Simulation summary

Within PBEsol, the band of the Al-Cl stretch of Cl bonded to Al and Mo (mixed with the motion of the slab's own bonds; the lower in wavenumber of 2 such; 2 modes per cell) at the reacting site after the step MoCl4* → MoCl3* + Cl* (earlier: MoCl5 dissociates at its bond to Cl) on adsorbate-free Al(111) (simulation cell of 1.1 nm²) (remark: not checked against measurements; the product may have lower forms) is found to have an IR intensity per cell with the field normal to the surface of 3.1 km/mol.
The reaction N(surface) + 3 HF(g) → 3 F(surface) + NH3(g) on GaN(10-10), with one F on each top Ga and one H on each top N, after replacing 1.0 N per nm² by 3 F each (0.99 nm² cell) was studied in rev-vdW-DF2//r²SCAN+rVV10 (remark: not checked against measurements; a rebuilt layer, which a real surface needn't reach), where its mean ΔE_rxn from zero up to this coverage equals -0.59 eV.
Within transition-state theory with Eckart tunneling on PW6B95-D3(BJ)//ωB97X-D3(BJ), the gas-phase addition WO2Cl2 + SiH3N(CH3)2 → WO(N(CH3)2)(SiH3O)Cl2 (remark: not checked against measurements; overstated, as the saddle lies below the reactants; may be far slower at low pressure) is found to have a log10 k at 100 °C (high-pressure limit, k in cm³ molecule⁻¹ s⁻¹) of -14.6, a log10 k at 200 °C (high-pressure limit, k in cm³ molecule⁻¹ s⁻¹) of -15.0, a log10 k at 300 °C (high-pressure limit, k in cm³ molecule⁻¹ s⁻¹) of -15.3 and a log10 k at 400 °C (high-pressure limit, k in cm³ molecule⁻¹ s⁻¹) of -15.4.
Within HISS, interstitial O near the interface of amorphous SiO2 on amorphous InGaZnO4 (model 2) (1.9 Å into the amorphous SiO2 from interface 2, bonded to 1 O at charge +1, bonded to 1 In + 1 Si at charge -2) (remark: one site in one model; shallow levels aren't counted; includes a wider rearrangement of the stack; the defect moves or rebonds away from this site) is found to have a stable charge state q at E_F = E_V (amorphous InGaZnO₄) of 1 e and a stable charge state with the Fermi level at the conduction band minimum of a-InGaZnO₄ of -2 e.
Within DD-PBE0 on HSE06 geometries, a defect pair of the O vacancy and a substitutional Nb impurity at the Hf site in m-HfO₂ (charge -2, spin 1/2, on the O site with 4 Hf at a mean 2.20 Å, about C1 symmetry, nucleus: Hf with 6 O at 2.01 to 2.31 Å, 3.1 Å from the atom with the most spin) is found to have a spin density integrated over the atom's Voronoi cell of -0.024 electrons.
surface decomposition of AlF₃* to AlF₂* + F* on the Al termination of NiAl(100) was studied in harmonic transition-state theory on optB88-vdW//rev-vdW-DF2 (remark: the same calculation in rev-vdW-DF2 missed its lab check on barriers), where its log10 of the forward rate constant in s⁻¹ at 200 °C equals 8.4, its log10 of the forward rate constant in s⁻¹ at 300 °C equals 9.3, its log10 of the forward rate constant in s⁻¹ at 400 °C equals 9.8, its log10 of the site-normalized backward rate constant in s⁻¹ at unit coverages, 300 °C equals 9.5 and its log10 of the fraction of gas-phase collisions with the surface that lead to reaction at 300 °C equals 0.0.
Within PBEsol, the band of the bend of CH bonded to two C and Ru (mixed with the C-C stretch of CH bonded to two C and Ru; the 3rd highest in wavenumber of 6 such; 2 modes per cell) at the reacting site after the step RuCp2 → Ru(C5H5)* + C5H5* on bare Rh(111) (1.0 nm² cell) (remark: not checked against measurements; the product may have lower forms) is found to have an IR intensity per cell with the field normal to the surface of 0.8 km/mol.
Within r²SCAN, La migration by the vacancy mechanism in Hf (P63/mmc) (on Hf's site, paired with a vacancy of Hf) is found to have a μ(La) in the lowest-energy state of 0 μB, a ground-state relaxation volume of 0.6 Å3 and a d_min(La-Hf) in the lowest-energy configuration of 3.03 angstrom.